DFT results

## iridium monosilicide (IrSi) (space group P2_1/c, #14)
r2SCAN+SOC results
DOS within ~0.2 eV of EF: 0.091 states/eV per atom

## V2Ta4C3 (space group P3m1, #156)
r2SCAN results
DOS within ~0.2 eV of EF: 0.331 states/eV per atom

## 2H-NbS2 (space group P63/mmc)
MS1 results
DOS within ~0.2 eV of EF: 0.885 states/eV per atom

## Y4ScAl5 (space group P4/mmm)
r2SCAN+rVV10 results
DOS within ~0.2 eV of EF: 0.363 states/eV per atom

## Ru3Zr2Hf (space group P4/mmm, #123), -1.5% strain applied along the [001] axis
r2SCAN results
DOS within ~0.2 eV of EF: 0.247 states/eV per atom
strain energy Es: 4.247 meV atom⁻¹
σ (uniaxial, tension positive): -5.261 GPa

## AlIn3PSb3 (space group P3m1, #156)
HSE06 results
DOS within ~0.2 eV of EF: 0.028 states/eV per atom

## ordered Ta0.5Nb1.5Se (space group P4mm, #99)
TPSS results
DOS within ~0.2 eV of EF: 0.617 states/eV per atom

## Al2Cu2Rh (space group Cm, #8)
r2SCAN results
DOS within ~0.2 eV of EF: 0.305 states/eV per atom
directionally averaged bare plasma frequency: 5.171 eV
ρ0λ averaged over transport directions: 12.54 10⁻¹⁶ Ω m²

## AgCrHf (space group P4/nmm, #129)
HSE06 results
DOS within ~0.2 eV of EF: 0.396 states/eV per atom

## YLuMg (space group I4mm, #107)
HSE06 results
remark: doubtful: the average over energy may be far from the value at the Fermi level itself, and can even change the other way
DOS within ~0.2 eV of EF: 0.786 states/eV per atom

## PdYAs (space group P-6m2, #187)
WC results
DOS within ~0.2 eV of EF: 0.402 states/eV per atom
avg. Fermi velocity vF: 4.867 10⁵ m/s

## TaW3Mo3Al (space group R3), on the lattice of TaNb3Mo3Al
vdW-DF2 results
DOS within ~0.2 eV of EF: 0.893 states/eV per atom

## vanadium dioxide (VO2) (space group P6_3mc, #186)
rVV10+SOC results
DOS within ~0.2 eV of EF: 0.685 states/eV per atom
maximum site-projected spin moment: 0.972 Bohr magnetons
maximum absolute local orbital moment: 0.008 Bohr magnetons

## Al4CuPdLa2 (space group Amm2, #38)
HSE06 results
DOS within ~0.2 eV of EF: 0.311 states/eV per atom

## Mo2Pt3Ni (space group P-6m2)
HSE06 results
remark: doubtful: the cells may be in different spin or electronic states, so their differences needn't come from the stated change
DOS within ~0.2 eV of EF: 0.701 states/eV per atom

## ordered Sn0.2Ge0.8 (space group R3m, #160), at 6 GPa
HSE06 results
DOS within ~0.2 eV of EF: 0.017 states/eV per atom

## HfGe (space group Fm-3m, #225)
HSE12s+SOC results
DOS within ~0.2 eV of EF: 0.201 states/eV per atom
avg. Fermi velocity vF: 5.159 10⁵ m/s

## Ru3Mo (space group P6_3/mmc, #194), keeping the MoCo3 lattice
r2SCAN results
DOS within ~0.2 eV of EF: 0.728 states/eV per atom

## Y2Ir2Cu (space group Immm), -1.5% uniaxial strain along [010]
HLE17 results
DOS within ~0.2 eV of EF: 0.507 states/eV per atom

## InRu2Nb (space group Fm-3m, #225)
PBEsol results
DOS within ~0.2 eV of EF: 0.104 states/eV per atom
directionally averaged bare plasma frequency: 1.591 eV
ρ0λ averaged over transport directions: 89.10 10⁻¹⁶ Ω m²

## Al2In2N3Sb (space group Pmm2, #25)
r2SCAN results
DOS within ~0.2 eV of EF: 0.161 states/eV per atom

## Rh2Re (space group Cmcm, #63), +1% (010) biaxial strain
r2SCAN results
DOS within ~0.2 eV of EF: 0.619 states/eV per atom
strain energy Es: 5.693 meV atom⁻¹
average in-plane normal stress (+ tensile, − compressive): 6.371 GPa

## Sb3GaN2As2 (space group Cmm2, #35)
rev-vdW-DF2 results
DOS within ~0.2 eV of EF: 0.270 states/eV per atom

## HgPd2Pt2 (space group Immm, #71)
PBEsol results
DOS within ~0.2 eV of EF: 1.189 states/eV per atom
isotropic shear modulus μ (Hill approximation): 51.10 GPa
polycrystalline Young's modulus (Hill): 141.7 GPa
Poisson's ratio (Hill): 0.387
speed of sound (longitudinal, polycrystalline): 4.028 km s⁻¹
vt (polycrystal): 1.732 km s⁻¹

## ZrHfGe2As2 (space group P4mm, #99)
PBEsol results
DOS within ~0.2 eV of EF: 0.342 states/eV per atom
isotropic shear modulus μ (Hill approximation): 77.86 GPa
polycrystalline Young's modulus (Hill): 193.0 GPa
elastic tensor component C11: 232.9 GPa
elastic tensor component C12: 72.12 GPa
elastic tensor component C13: 65.54 GPa

## BiHfAl (space group P4/nmm, #129), keeping the MgHfBi lattice
r2SCAN results
DOS within ~0.2 eV of EF: 0.380 states/eV per atom

## V2CGe MAX phase
HSE06 results
DOS within ~0.2 eV of EF: 0.358 states/eV per atom

## TiYSi (space group P4/nmm, #129)
r2SCAN+rVV10 results
DOS within ~0.2 eV of EF: 0.963 states/eV per atom

## PdSrAs (space group P6_3/mmc, #194)
TM results
DOS within ~0.2 eV of EF: 0.698 states/eV per atom

## NiCoScB2 (space group I-4m2, #119)
WC results
DOS within ~0.2 eV of EF: 0.407 states/eV per atom

## VTiSeTe3 (space group P3m1, #156)
LDA results
DOS within ~0.2 eV of EF: 0.772 states/eV per atom
spin polarization P close to the Fermi level: -18.83 %
maximum site-projected spin moment: 0.546 Bohr magnetons

## CuNb2S5O (space group P1), +4.5% uniaxial strain along [010], other dimensions held
r2SCAN results
DOS within ~0.2 eV of EF: 0.279 states/eV per atom
strain energy Es: 11.22 meV atom⁻¹
σ (uniaxial, tension positive): 3.692 GPa